{"compound": "Ca2Rh3PdGa4", "space_group": "P-4m2", "method": "DFT-r2SCAN", "Fermi-level density of states [per eV per atom]": 0.38}
{"compound": "Ca2In3Ga2", "space_group": "C2/m", "method": "DFT-r2SCAN", "Fermi-level density of states [per eV per atom]": 0.45}
{"compound": "Zr6MnIr5", "space_group": "Cmmm", "method": "DFT-r2SCAN", "Fermi-level density of states [per eV per atom]": 0.74}
{"compound": "NbRu3Ga2", "space_group": "P4/mmm", "method": "DFT-r2SCAN", "Fermi-level density of states [per eV per atom]": 0.31}
{"compound": "LaIn2Bi3", "space_group": "Cmmm", "method": "r2SCAN+rVV10", "Fermi-level density of states [per eV per atom]": 0.38}
{"compound": "MnCuAu4", "space_group": "P4/mmm", "method": "DFT-r2SCAN", "Fermi-level density of states [per eV per atom]": 0.30}
{"compound": "Au4SnSb3", "space_group": "Pm-3m", "method": "DFT-r2SCAN", "Fermi-level density of states [per eV per atom]": 0.42}
{"compound": "Cr2Pt8P", "space_group": "P4/mmm", "method": "DFT-r2SCAN", "Fermi-level density of states [per eV per atom]": 0.90}
{"compound": "Hf2FeCu3Al2", "space_group": "P3m1", "method": "DFT-r2SCAN", "Fermi-level density of states [per eV per atom]": 0.44}
{"compound": "K3InCr2Cl9", "space_group": "P-3m1", "method": "r2SCAN+U+rVV10", "Fermi-level density of states [per eV per atom]": 0.079}
{"compound": "Ba4Rh3NbO12", "space_group": "R-3m", "method": "DFT-r2SCAN", "Fermi-level density of states [per eV per atom]": 0.084}
{"compound": "Hf3Zr3AuSb2", "space_group": "P-62m", "method": "DFT-r2SCAN", "Fermi-level density of states [per eV per atom]": 0.55}
{"compound": "Ag4ZnGa2", "space_group": "Immm", "method": "DFT-r2SCAN", "Fermi-level density of states [per eV per atom]": 0.25}
{"compound": "CaAgTl", "space_group": "P-6m2", "method": "DFT-r2SCAN", "Fermi-level density of states [per eV per atom]": 0.45}
{"compound": "La2Pt4AgGe3", "space_group": "P-4m2", "method": "DFT-r2SCAN", "Fermi-level density of states [per eV per atom]": 0.44}
{"compound": "Y6Ru2Bi", "space_group": "Immm", "method": "DFT-r2SCAN", "Fermi-level density of states [per eV per atom]": 0.68}
{"compound": "Y2MnFeSi2", "space_group": "P-4m2", "method": "DFT-r2SCAN", "Fermi-level density of states [per eV per atom]": 0.59}
{"compound": "VIr3", "space_group": "Pmmn", "method": "DFT-r2SCAN", "Fermi-level density of states [per eV per atom]": 0.58}
{"compound": "Ta2TeSe3", "space_group": "P-6m2", "method": "r2SCAN+rVV10", "Fermi-level density of states [per eV per atom]": 0.46}
{"compound": "AgSn", "space_group": "P21/m", "method": "DFT-r2SCAN", "Fermi-level density of states [per eV per atom]": 0.36}
{"compound": "LaAl5", "space_group": "P6/mmm", "method": "DFT-r2SCAN", "Fermi-level density of states [per eV per atom]": 0.49}
{"compound": "Cu3Au-type MnPt3", "method": "DFT-r2SCAN", "Fermi-level density of states [per eV per atom]": 0.72}
{"compound": "Hf2ZrNi9", "space_group": "P4/mmm", "method": "DFT-r2SCAN", "Fermi-level density of states [per eV per atom]": 0.18}
{"compound": "Sc4GeSbSe2", "space_group": "P2/m", "method": "DFT-r2SCAN", "Fermi-level density of states [per eV per atom]": 0.27}